First-principles data

crystal  space group  system  functional  remark  result  experiment
AuInTe2(001) surface  I-42m  13.8-Å-thick slab  optPBE-vdW  -  EA 4.5 eV  -
strontium tin oxide (SrSnO3)  Imma  silver replacing tin, dopant: Ag, 25%  HSE06  doubtful: the cell isn't fully relaxed  theoretical largest eigenvalue gap in the neighborhood of the Fermi level 1.043 eV; theoretical occupied-unoccupied gap 0.000 eV; total spin moment per cell 0.750 μB; largest on-site spin moment 0.320 μB  undoped SrSnO3 (Pnma): band gap = 3.93 eV
Rb2AsOF5  I4mm  neutral rubidium monovacancy, relative to the pure elements, supercell of 36 atoms  HSE06  doubtful: it includes the strain energy of another functional's geometry  energy of formation 6.0 eV  -
ScNb2O6(010) surface  P2_1/c  4.8-Å-thick slab  SevenNet-l3i5 (machine-learned potential)  -  surface energy γ 0.8 J/m²  -
Ge3C2  I-4m2  indium replacing germanium (site 1 of 4), dopant: In, 8.33%  r2SCAN  -  lattice parameter a 3.368 Å; lattice constant c 24.82 Å; ⟨d⟩ from the doped site to its 4 NNs 2.191 Å; relative change in mean atomic volume 2.745 %  -
Sc3FeGa3Sn2(10-10) surface  P-62m  12.0-Å-thick slab  PET-OMat-S (machine-learned potential)  -  surface energy γ 0.8 J/m²  -
scheelite-type lutetium vanadate  -  germanium replacing oxygen, 1 out of 16  SCAN  doubtful: differences from other cells or methods may come from unequal k-meshes, smearings or other settings  largest on-site spin moment 1.735 μB  -
Y2Co2Ga  C2/m  mercury replacing gallium, 1 out of 6  PBEsol  doubtful  total spin moment per cell 3.187 μB  -
Bi4S3Se3  Pmc21  (110) surface, 7.8 Å film  PBEsol  -  EA 4.3 eV  -
HfSiC2(010) surface  Pmc2_1  6.2-Å-thick slab  revTPSS  -  valence band maximum below the vacuum level 4.0 eV  -
CaY2Te3  -  (010)-oriented slab, around 9 angstroms thick, outermost calcium swapped out for strontium  r2SCAN  -  DOS near E_F (about ±0.2 eV) 0.449 states/eV per atom  -
Ti2Al(001) surface  Pnma  12.6-Å-thick slab  r2SCAN  -  DOS near E_F (about ±0.2 eV) 0.848 states/eV per atom  -
SrRh4P3  P4/mmm  sulfur replacing phosphorus (4-fold site), 1 out of 12  vdW-DF3-opt1  -  DOS near E_F (about ±0.4 eV) 0.403 states/eV per atom  -
Cs4HClBr2  P2/m  -  TASK  -  theoretical largest eigenvalue gap in the neighborhood of the Fermi level 5.554 eV; theoretical occupied-unoccupied gap 5.554 eV  -
Y2BiSbO6  R3  -  HSE06  doubtful  average volume per atom 18 Å³ per atom  -
AuAg3In8(111) surface  Pm-3m  3.8-Å-thick slab  SevenNet-0 (machine-learned potential)  -  surface energy γ 0.4 J/m²  -
Pt4SSe5Te2  Pm  neutral tellurium monovacancy (site 2 of 2), relative to the pure elements, supercell of 24 atoms  MACE-MPA-0 (machine-learned potential)  doubtful: it includes the strain energy of another functional's geometry  energy of formation 1.4 eV  -
Zn2Ga  I4/mmm  neutral antisite zinc on the gallium sublattice, 27-atom supercell, Ga-rich conditions  SevenNet-0 (machine-learned potential)  -  energy of formation -0.1 eV  -
Y3Rh4In7  P-1  neutral rhodium monovacancy (9-fold site), 28 atoms/cell  r2SCAN+SOC  -  DOS near E_F (about ±0.4 eV) 0.505 states/eV per atom  -
Sn2Ge3SeTe4  R3m  (11-20) surface, 8.7 Å film  HSE06  -  theoretical E_g^dir 1.242 eV  -
bcc vanadium metal  -  -  MS2  -  DOS near E_F (about ±0.4 eV) 1.679 states/eV per atom  -
1T-zirconium(IV) telluride  P-3m1  palladium replacing zirconium, 1 out of 9  rev-vdW-DF2  -  substitutional energy 2.9 eV  -
CaZn2Si2  I4/mmm  -  r2SCAN+D3(BJ)-ATM  -  average volume per atom 18 Å³ per atom  -
Zr2PbC MAX phase(11-20) surface  -  8.4-Å-thick slab  HSE06  -  DOS near E_F (about ±0.2 eV) 0.396 states/eV per atom  -